First-principles data

compound	space group	theory	calculated band gap [eV]
La2BeSb2S	P-6m2	r2SCAN	0.51